Calculated properties

Within PBEsol+D3(BJ), Mg2In2O5 in #160 is found to have a theoretical band gap of 1.32 eV.
Within MACE-MPA-0 (machine-learned potential), AlTiTa in #129 is found to have a shear modulus (Hill average) of 49.87 GPa, a Young's modulus (Hill average) of 132.6 GPa, an elastic constant C11 of 154.9 GPa, an elastic constant C12 of 114.8 GPa, an elastic constant C13 of 98.40 GPa and an elastic constant C33 of 251.3 GPa.
ordered Cs0.5Li0.5H2N in #6 was studied in DFT (PBEsol) (remark: without LO-TO splitting), where its highest zone-center phonon frequency equals 3418 cm-1.
Within DFT (r2SCAN), ordered BeZnTe0.5Se1.5 in #6 (ε_biax = +2% in the (100) plane) is found to have a static dielectric constant of 9.2.